At the GGA-PBEsol level, CCr$_2$N$_2$Ta in Amm2, No. 38 shows a net magnetic moment of 0.10 μB per atom.